Crystal & Space group & Method & Isotropic Migdal–Eliashberg critical temperature including the spin-orbit interaction [K] \\
\hline
BiSc₂O₂ & I4/mmm, No. 139 & isotropic Eliashberg theory in PBEsol, with spin-orbit coupling & 0.3 \\